First-principles data

According to SevenNet-0 (machine-learned potential), CuPtF6 [No. 163] has a C44 of 11.67 GPa, a Poisson's ratio (Voigt–Reuss–Hill average) of 0.353, a longitudinal sound velocity v_l (polycrystalline) of 2.938 km/s, a shear sound speed (polycrystalline) of 1.400 km/s and a θ_D from the mean sound velocity of 200.6 K.

At the r²SCAN level, Au6CuAl2 [No. 12] (under biaxial strain of +3.6% in the (001) plane) shows an average volume per atom of 16.9 A^3/atom.